{"compound": "tetragonal Ba2 Br1 In1 O3", "space_group": "P4/nmm, no. 129", "system": "+1% biaxial strain in the (001) plane", "method": "r²SCAN+D3(BJ)", "static dielectric constant": 22}
{"compound": "orthorhombic Al4 As3 P1", "space_group": "Amm2, no. 38", "system": "at 6 GPa", "method": "GFN1-xTB (tight binding)", "volume [Å³/atom]": 20}
{"compound": "tetragonal Se4 Sn1 Zn2", "space_group": "I-42m, no. 121", "method": "PET-OMat-S (machine-learned potential)", "shear modulus (Hill average) [GPa]": 18.07, "Young's modulus (Hill average) [GPa]": 45.03, "elastic constant C11 [GPa]": 42.43, "elastic constant C12 [GPa]": 18.97, "elastic constant C13 [GPa]": 24.11, "elastic constant C33 [GPa]": 48.54}
{"compound": "tetragonal Al2 Cu2 Ir1 Pt1 Ti2", "space_group": "P-4m2, no. 115", "method": "SevenNet-0 (machine-learned potential)", "remark": "doubtful: it relaxed to a cell whose proportions differ from the given one's by over 8%", "lowest optical phonon at the zone centre (negative if imaginary) [cm⁻¹]": 29.66}